Compound  Space group  Functional  Remark  Most imaginary phonon frequency [cm-1]
tetragonal Ba3Sc2O7  I4/mmm, #139  DFT-r2SCAN  has imaginary modes  -104